Calculated properties

| formula | space group | system | theory | result |
|---|---|---|---|---|
| CaPd5Y4 | P4/mmm | - | r2SCAN meta-GGA | unscreened free-carrier plasma energy ħω_p 5.57 eV; smallest eigenvalue of the unscreened plasma frequency tensor 5.31 eV; lowest volume plasmon energy E_p 10.98 eV; −ε_1/ε_2 at 633 nm 0.88; α_s (opaque sample) 38 %; T_lum (film thickness 10 nm) 49 % |
| NbPt6V | P4/mmm | - | r2SCAN meta-GGA | unscreened free-carrier plasma energy ħω_p 2.90 eV; α_s (opaque sample) 39 %; T_lum (film thickness 10 nm) 11 %; width of the hyperbolic region 0.00 eV; mean imaginary part of the interband dielectric function from 800 to 2500 nm 42 |
| AsFr2K | P63/mmc | - | r2SCAN+rVV10 shifted to the HSE06 gap | n(0) 2.85; high-frequency relative permittivity 8.15; refractive index at 589 nm 1.20; birefringence Δn at long wavelengths 0.142; birefringence (λ = 589 nm) 0.591; direct optical absorption onset E_onset at 1 μm⁻¹ 0.67 eV |
| LuO6Y3 | C2 | - | r2SCAN meta-GGA | bandgap pressure coefficient α_P 20.7 meV/GPa; theoretical change in band gap per unit volumetric strain -3.16 eV; theoretical direct band gap deformation potential ∂E_g,dir/∂ln V -3.16 eV; bulk modulus (K) 153 GPa |
| Mg4In15Sn | P4/mmm | 119Sn Mössbauer spectrum | r2SCAN meta-GGA | Sn isomer shift δ (vs. CaSnO3 or SnO2) 2.92 mm/s; QS(Sn) -0.34 mm/s; V_zz(Sn) 4.11 ×10²¹ V/m²; EFG asymmetry parameter η at the Sn site 0.00 |
| AsSn2Te | R-3m | - | r2SCAN+rVV10 | imaginary part of the interband dielectric function at 3 eV 14; imaginary part of the interband dielectric function at 5 eV 2.9 |
| Bi2GaSc6 | P-62m | - | r2SCAN meta-GGA | reflectance at 450 nm 41 %; reflectance at 550 nm 41 %; reflectance at 633 nm 50 %; reflectance at 650 nm 50 % |
| C6H3ClN3S2Se2 | P212121 | - | r2SCAN+rVV10 | avg. Bader vol. (C) 8.2 Å3; avg. Bader vol. (H) 7.0 Å3; avg. Bader vol. (N) 13.9 Å3; avg. Bader vol. (Se) 26.5 Å3; avg. Bader vol. (S) 21.9 Å3; avg. Bader vol. (Cl) 29.0 Å3 |
| Ge3InPd4Y2 | P-4m2 | - | r2SCAN meta-GGA | CIELAB lightness L* 76; CIELAB a* 7; CIELAB b* 9; CIELAB chroma C* 11 |
| Au8Ge2Mg | C2/m | - | r2SCAN meta-GGA | mean imaginary part of the interband dielectric function from 800 to 2500 nm 68 |
| Mg3Zr | Pm-3m | - | r2SCAN meta-GGA | imaginary part of the interband dielectric function at 3 eV 17; imaginary part of the interband dielectric function at 5 eV 3.9 |
| PbGdF5 | C2/c | - | r2SCAN meta-GGA | hole mass along an axis tilted 7° from [10−1] 4.8 m₀; hole mass along an axis tilted 9° from [101] 5.6 m₀; hole eff. mass (b direction) 7.0 m₀ |